At the ωB97M-V/SMD//B3LYP-D4 level, HF-promoted hydrolysis of the Si-O linkage of Si(OH)₃-OH in water (3 additional explicit H₂O, etchant at 1 mol L⁻¹, associative reaction path) (remark: this method missed its lab check) shows an IM3 adduct electronic energy (vs. free reactants) of -9.0 kJ mol⁻¹, an electronic energy of the fourth transition state relative to the separated reactants (Si-O breaks and H transfer) of -5.9 kJ/mol and an electronic energy of the product complex relative to the isolated reactants of -44.2 kJ mol⁻¹.

According to ωB97M-V/SMD//B3LYP-D4, Si–O bond cleavage in water of the SiON model cluster Si(NH₂)₂(OH)–OSiH₃ by F⁻ accompanied by NH₄⁺ (3 additional explicit water molecules, 1 M preassociated etchant, associative pathway) (remark: this method missed its lab check) has an IM3 adduct electronic energy (vs. free reactants) of -114.4 kJ mol⁻¹, an electronic energy of TS4 (Si–O bond cleavage) relative to the separated reactants of -35.3 kJ mol⁻¹ and an electronic energy of the product complex relative to the isolated reactants of -68.7 kJ mol⁻¹.

At the ωB97M-V/SMD//B3LYP-D4 level, the reaction in which H₂O₂ keeps its own O–O bond while splitting the Zr–O bond of Zr(OH)₃–OSi(OH)₃ (a cluster model of zirconium silicate) in water (with 3 extra explicit water molecules and 1 M etchant, route where the new group first attaches to the metal) (remark: this method missed its lab check; includes the metal's uptake of water; the metal may hold too few waters; forms with a further bridge, which can be much lower, were left out) shows an electronic energy of the third intermediate, bond-intact adduct with a new group other than water on the metal, measured from the separated reactants of -142.7 kJ mol⁻¹, a ΔE_elec(TS4), 2 H transfers, referenced to separated reactants of -83.4 kJ mol⁻¹, an electronic energy of the fourth intermediate relative to the separated reactants (with the bond whole and a new group other than water on the metal) of -103.6 kJ/mol and a ΔE_elec(separated reactants → TS5, Zr–O bond breaking) of -88.9 kJ mol⁻¹.

According to ωB97M-V/SMD//B3LYP-D4, the aqueous cleavage of the Si-O bond of SiF3-OZr(OH)3 (a cluster model of a silicate of Zr) by HF with H3O⁺ (3 further explicit waters, etchant at 1 mol/L, its parts already together, associative path) (remark: this method missed its lab check; includes the metal's uptake of water; the metal may hold too few waters; forms with a further bridge, which can be much lower, were left out) has an IM3 adduct electronic energy (vs. free reactants) of -170.4 kJ mol⁻¹, an electronic energy of the fourth transition state relative to the separated reactants (Si-O breaks and H transfer) of -137.2 kJ/mol and an electronic energy of the product complex relative to the isolated reactants of -159.8 kJ mol⁻¹.

At the ωB97M-V/SMD//B3LYP-D4 level, the aqueous oxidation of the Ge-Si bond of Ge(OH)3-SiH3 (a cluster model of SiGe) by peracetic acid with HF (3 further explicit waters, etchant at 1 mol/L, its parts already together, multistep oxidation) (remark: this method missed its lab check) shows an electronic energy of the third intermediate relative to the separated reactants (with the bond whole) of -30.6 kJ/mol, an electronic energy of TS4 (Ge–Si bond cleavage) relative to the separated reactants of -25.3 kJ mol⁻¹, an electronic energy of the fourth intermediate relative to the separated reactants (with the bond broken and nothing in its place) of -100.4 kJ/mol, an electronic energy of the fifth intermediate relative to the separated reactants (with the bond broken and nothing in its place) of -90.2 kJ/mol, an electronic energy of the sixth transition state relative to the separated reactants (H transfer) of -87.1 kJ/mol and an electronic energy of the sixth intermediate relative to the separated reactants (with the bond broken and nothing in its place) of -92.8 kJ/mol.